Calculated properties

chlorine substituting for oxygen in amorphous indium gallium zinc oxide (In:Ga:Zn = 1:4:1)
functional: HISS
remark: a learned potential made the glass; not checked against measurements; the sites that gave a value needn't be typical; some of the neutral vacancies are shallow in r2SCAN, and may ionise in a larger cell
standard deviation over sites of the Fermi level, counted upwards from the conduction band minimum, at which the ion takes two electrons and parts into a neutral O vacancy and a distant ion (charge +1): 0.27 eV